Simulation summary

SnGeSi8 (space group Cm) / PET-OMat-S (machine-learned potential) / compression modulus 76 GPa
Hf$_2$La$_2$O$_7$ (space group C2/m, no. 12) / GGA-PBEsol / total (electronic + ionic) dielectric constant 11 [lab value: Hf2La2O7 (pyrochlore, Fd-3m): static permittivity 22 (298 K, approximate, 25 nm epitaxial film on Si(001), high frequency, C-V accumulation capacitance)]